DFT results

WRuO5 [#38] by r2SCAN => formation energy -1.71 eV/atom